Simulation summary

1. MgTe2O5 in Pbcn: r²SCAN ⟨ħω_LO⟩ 52 meV
2. Ba2HfP2N6 in R-3m: r²SCAN ⟨ħω_LO⟩ 56 meV
3. Ca5Al2P6 in Pbam: r²SCAN ⟨ħω_LO⟩ 39 meV
4. Al2Se3 (dialuminum triselenide) in Cc: r²SCAN ⟨ħω_LO⟩ 34 meV
5. CdInPSe in R3m: r2SCAN+rVV10 and r2SCAN ⟨ħω_LO⟩ 32 meV
6. NaHoS2 in R-3m: r²SCAN ⟨ħω_LO⟩ 38 meV
7. BaSr2CaSb2O in I4mm: r2SCAN+rVV10 and r2SCAN ⟨ħω_LO⟩ 25 meV
8. half-Heusler TiNiSn in F-43m: r²SCAN ⟨ħω_LO⟩ 36 meV
9. ScWN3 in P21/m: r²SCAN ⟨ħω_LO⟩ 80 meV
10. Al2MoO6 in P42/mnm: r²SCAN ⟨ħω_LO⟩ 91 meV
11. MgAl2Se4 in I-42m: r2SCAN+rVV10 and r2SCAN ⟨ħω_LO⟩ 43 meV
12. Ba3InSe4Br in I4/mcm: r2SCAN+rVV10 and r2SCAN ⟨ħω_LO⟩ 17 meV
13. Sr2MgCrN4 in Pmmn: r²SCAN ⟨ħω_LO⟩ 53 meV
14. ZnTe6O13 in R-3: r²SCAN ⟨ħω_LO⟩ 53 meV
15. Sr2GaAlS5 in Cmc21: r²SCAN ⟨ħω_LO⟩ 32 meV
16. NaErSe2 in R-3m: r²SCAN ⟨ħω_LO⟩ 27 meV
17. MgTe in R-3m: r2SCAN+rVV10 and r2SCAN ⟨ħω_LO⟩ 36 meV
18. MgZnO2 in P3m1: r²SCAN ⟨ħω_LO⟩ 77 meV
19. Ca3GeO in Pnma: r²SCAN ⟨ħω_LO⟩ 30 meV
20. LaTaO4 (lanthanum orthotantalate) in P2/c: r²SCAN ⟨ħω_LO⟩ 68 meV
21. Mo3Te2Se4 in P3m1: r2SCAN+rVV10 and r2SCAN ⟨ħω_LO⟩ 32 meV
22. Y2HfS5 in Pnma: r²SCAN ⟨ħω_LO⟩ 38 meV
23. InPS4 in I-4: r²SCAN ⟨ħω_LO⟩ 29 meV
24. BiIn2GaS6 in P21/m: r2SCAN+rVV10 and r2SCAN ⟨ħω_LO⟩ 29 meV
25. Ga2TeSe4 in I4/m: r2SCAN+rVV10 and r2SCAN ⟨ħω_LO⟩ 23 meV
26. layered lithium cobalt dioxide in R-3m: r2SCAN+U ⟨ħω_LO⟩ 73 meV
27. BaCaSn in Pnma: r²SCAN ⟨ħω_LO⟩ 15 meV
28. AlPSe3S in P1: r2SCAN+rVV10 and r2SCAN ⟨ħω_LO⟩ 37 meV
29. Ba2AuScO6 in Fm-3m: r²SCAN ⟨ħω_LO⟩ 61 meV
30. La11Y5O24 in C2: r²SCAN ⟨ħω_LO⟩ 66 meV
31. MgHg2S3 in Cmc21: r2SCAN+rVV10 and r2SCAN ⟨ħω_LO⟩ 27 meV
32. Ba4Hf3O10 in I4/mmm: r²SCAN ⟨ħω_LO⟩ 64 meV